crystal, space group, functional, result
orthorhombic Ag3 Au2, "Immm, No. 71", r²SCAN, V/N 17 A^3/atom
Nb4Al3, P6/mmm, HSE12, calculated bandgap 0.0 eV